First-principles data

Cs7Cd3Br13 (I4/mcm); r²SCAN + spin-orbit coupling; r2SCAN gap with the coupling: 3.60 eV
Ti7S12 (P-1); r2SCAN; formation energy: -1.57 eV per atom
V2Cu3Ga8 (I-43d); r2SCAN (remark: metallic, and in good metals electrons carry most of the heat); bulk over shear modulus: 1.68; longitudinal sound speed: 5.30 km/s; transverse sound speed: 3.05 km/s; mean sound speed: 3.39 km/s; Debye temperature: 406 K; minimum lattice thermal conductivity: 1.0 W/(m K)
Ag8VS6 (Pmn21); r2SCAN; states at the Fermi level: 0.11 per eV per atom
MgZr2Rh3 (P4/mmm); r2SCAN; absorption of a small sphere in water (400 to 700 nm): 15 μm²/μm³; absorption of a small sphere in water (700 to 1350 nm): 6.3 μm²/μm³
Nb4W4Mo3 (C2/m); r2SCAN; calculated band gap with spin-orbit coupling: 0.00 eV
MgZr2N (R3m); r2SCAN; unscreened plasma energy of free electrons: 3.65 eV; least unscreened plasma energy over polarisations: 3.07 eV; lowest plasmon: 14.19 eV; sunlight absorbed by an opaque piece: 48 %; daylight through a 10 nm film: 30 %; width of hyperbolic range: 0.00 eV
Ir3Sn4 (R-3m); r2SCAN; states at Fermi level with spin-orbit coupling: 0.42 per eV per atom
CeTaV2O6 (R3); r²SCAN+U; net magnetic moment: 0.10 μB per atom
GeSi (Pmma); r²SCAN shifted to the HSE06 gap; refractive index at long wavelengths: 3.53; electronic permittivity: 12.5; refractive index at 589 nm: 4.17; birefringence at long wavelengths: 0.005; birefringence at 589 nm: 0.155; onset of direct absorption at 1 per μm: 2.06 eV
C10H13CuN3O6 (P-1); r²SCAN+rVV10; energy above hull: 239 meV/atom; cohesive energy: 4.73 eV/atom; density: 1.92 g/cm³
Sc2Pt4ZnSi3 (P-4m2); r2SCAN; permittivity at 633 nm (ε1): -2.0; permittivity at 633 nm (ε2): 14
CaPuO2(SeO3)2 (P-1); r²SCAN+U; energy above hull: 50 meV/atom; density: 5.11 g/cm³
Rb2NbBr5Cl (I4mm); r²SCAN+rVV10; nearest neighbours (Nb–Cl): 2.37 Å; nearest neighbours (Nb–Br): 2.53 Å; nearest neighbours (Rb–Br): 3.64 Å
CdPdF6 (R-3); r2SCAN; distance to the next valence band: 0.13 eV
LiCdIn2Cl5 (Cmc21); r²SCAN+rVV10; electrons per atom (filled shells, Cd 4d): 10; band centre from the valence band top (filled shells, Cd 4d): -8.41 eV; electrons per atom (filled shells, In 5s): 1.9; band centre from the valence band top (filled shells, In 5s): -2.35 eV; electrons per atom (filled shells, In 5p): 0.8; electrons per atom (filled shells, Cl 3p): 5.6